Computed values

compound & space group & case & theory & surface energy [J/m²] \\
\hline
Ga$_3$ScS$_6$ & P3$_1$ & (01-11) surface & DFT (r2SCAN) & 0.5 \\